| Crystal | Space group | Functional | Specific isochoric heat capacity cv at T = 298 K [kJ/(kg K)] |
|---|---|---|---|
| BaZnC2N4 | Pbca | r2SCAN meta-GGA | 0.482 |
| Au2BaF8 | I-4 | r2SCAN meta-GGA | 0.340 |
| CrF2 | P21/c | r²SCAN+U | 0.707 |
| FeSrP2O7 | P21/c | r²SCAN+U | 0.577 |
| RhKF6 | R-3 | r2SCAN meta-GGA | 0.650 |
| AsOF3 | P1 | r²SCAN+rVV10 | 0.620 |
| NpNiBaO6 | C2 | r²SCAN+U | 0.340 |
| SnPtSe4 | P2/m | r²SCAN+rVV10 | 0.226 |
| RbH3FPO4 | Pna21 | r2SCAN meta-GGA | 0.676 |
| DyO2H2Cl | P21/m | r²SCAN+rVV10 | 0.429 |
| CsLiHgS2 | Cmme | r²SCAN+rVV10 | 0.284 |
| Ag2MnP2S6 | C2/c | r²SCAN+rVV10 | 0.454 |